r²SCAN run on Al6AsN5 (P31m) finished: mean electron mass = 0.29 electron masses